r²SCAN run on rock-salt NbC [#225] (remark: doubtful: it includes the strain energy of another functional's geometry) finished: formation energy per atom = -0.70 eV atom⁻¹ [experiment: formation enthalpy = -138 kJ/mol (298 K)]
PBEsol run on gamma-Mg2SiO4, -1% (001) biaxial strain finished: conduction-band effective mass = 0.39 m_0
rigid-ion Morse (force field) run on ZrGeSi2O8 [#156] (remark: without LO-TO splitting) finished: highest optical phonon frequency at Γ = 1210 cm-1
r²SCAN run on ordered In0.5Ga0.5P [#31], -1.5% (001) biaxial strain finished: low-frequency dielectric constant = 12.0
PET-MAD-S 1.6 (machine-learned potential) run on copper aluminum telluride (CuAlTe2) [#166] finished: average volume per atom = 22.7 Å^3/atom
GFN1-xTB (tight binding) run on TiS2 [I-42d], at 0.5 GPa (remark: doubtful: it relaxed to a cell whose proportions differ from the given one's by over 8%) finished: reciprocal of the direction-averaged inverse hole effective mass = 2.568 m_0
GFN1-xTB (tight binding) run on wurtzite AlP [P63mc] finished: B0 = 69 GPa [experiment: AlP (F-43m): bulk modulus = 95 GPa]
PET-OMat-S (machine-learned potential) run on CdSn2Se2Te [#5], ordering with C2 symmetry, 50% of pairs unlike finished: formation energy per atom = -0.39 eV atom⁻¹
HSE06@PBE run on Si2As2O [#36], -2.25% (100) biaxial strain finished: calculated direct band gap = 1.742 eV
PBEsol run on intermetallic CoNiAl2 [#10], -1.5% (010) biaxial strain finished: density of states within about 0.2 eV of the Fermi energy = 0.712 states/eV per atom, average band velocity magnitude at EF = 3.440 10⁵ m/s, spin polarization near the Fermi level = -24.04 %, maximum local spin moment = 0.484 μB, E_strain = 5.227 meV/atom, mean in-plane stress (negative in compression) = -4.617 GPa
PBE+D3(BJ) run on B4PN3 [#215] finished: average volume per atom = 7.3 Å^3/atom
SevenNet-l3i5 (machine-learned potential) run on hafnium carbide (Hf8C5) [#166] finished: average volume per atom = 15.5 Å^3/atom
rigid-ion Morse (force field) run on rhombohedral BaTiO3, under biaxial strain of +2.4% in the (0001) plane, other dimensions fixed (remark: doubtful) finished: E_strain = 17.71 meV/atom, mean in-plane stress (negative in compression) = 8.714 GPa
AM05 run on Ti5SiN8 [#82] finished: calculated direct band gap = 1.238 eV
SevenNet-l3i5+D3(BJ) (machine-learned potential) run on lanthanum yttrium aluminum oxide (LaYAl2O6) [#155] finished: average volume per atom = 10.6 Å^3/atom
PBE run on hexagonal Ni2P, -3.6% axial strain along [0001] at fixed cross-section (remark: doubtful) finished: E_strain = 10.99 meV/atom